First-principles data

Q: What does r²SCAN give for the (110) face of cubic SnZnRh (F-43m) (4.3 Å thin film) (remark: doubtful)?
A: The N(E) within ~0.2 eV of E_F is 0.359 states/eV per atom.

Task: estimate the N12-SX result for a neutral S-on-Se antisite (site 2 of 3) in Cd5SSe3Te (Cm) (30-atom cell).
Answer: calculated largest spacing between adjacent energy levels near the Fermi level 0.814 eV and calculated ε(lowest unoccupied) − ε(highest occupied) 0.814 eV

Task: estimate the GGA-PBEsol result for a cadmium-on-silicon substitution (site 1 of 3) in orthorhombic barium silicide (Pnma) (site fraction 1/16).
Answer: lattice parameter a 8.727 Å, lattice parameter b 6.709 Å, c-axis length 11.40 Å, average distance from the dopant site to its 3 nearest neighbors 2.873 Å and change in cell volume per atom 0.285 %

Q: What does optB88-vdW give for a neutral carbon interstitial in hexagonal CrMoW2N4 (P-6m2) (cell size N_atoms = 32)?
A: The N(E) within ~0.4 eV of E_F is 0.520 states/eV per atom.

Q: What does GGA-PBEsol give for the (001) face of tetragonal Rh2Ir (I41/amd) (5.7 Å thin film)?
A: The electron work function is 5.3 eV.

Task: estimate the AM05 result for a platinum-on-cobalt substitution (4-fold site) in hexagonal Co12Hf2Si7 (P-6) (site fraction 1/24) (remark: doubtful: it includes the strain energy of another functional's geometry).
Answer: energy of substitution -0.1 eV

Q: What does EAM (force field) give for WPd4 (I4/m)?
A: The G_VRH is 35.32 GPa, the E_VRH is 98.66 GPa, the elastic modulus C11 is 197.0 GPa, the elastic modulus C12 is 135.4 GPa, the elastic modulus C13 is 147.5 GPa and the elastic modulus C33 is 177.7 GPa.

Q: What does MS1 give for tetragonal AuK2Br5 (I4mm)?
A: The volume per atom is 35 Å³ per atom.